Calculated properties

Task: estimate the r2SCAN meta-GGA result for Y$_{2}$Co$_{3}$Al$_{9}$ [Cmcm].
Answer: density 4.57 g/cm³, energy above competing phases -5 meV/atom, cohesive energy 4.44 eV/atom and states at Fermi level 0.41 per eV per atom

Q: What does r2SCAN+rVV10 give for CsCd2AsTe [P4/mmm]?
A: The theoretical band gap is 1.52 eV.

Task: estimate the r2SCAN+rVV10 result for the (102) surface of CdBe3Se4 [I-42m].
Answer: surface energy 0.56 J/m²

Q: What does HSE06 hybrid DFT give for PbBO$_{3}$ [R$\bar{3}$]?
A: The theoretical band gap is 2.57 eV.

Task: estimate the r2SCAN meta-GGA result for a neutral Ga vacancy in Li11Mg2Ga5Al6O24 [C2/m] (Ga-rich).
Answer: formation energy 9.27 eV

Q: What does r2SCAN meta-GGA give for Na$_{3}$CaOF$_{3}$ [Pm$\bar{3}$m]?
A: The volume is 12.7 Å³ per atom.

Task: estimate the HSE06 hybrid DFT result for La$_{3}$AlSe$_{6}$ [Cmc2$_{1}$].
Answer: theoretical band gap 2.62 eV

Task: estimate the r2SCAN+rVV10 result for Rb$_{6}$Bi$_{7}$Te$_{14}$(01$\bar{1}$2) [P$\bar{3}$m1] (remark: perhaps lowered by a distortion).
Answer: surface energy 0.39 J/m²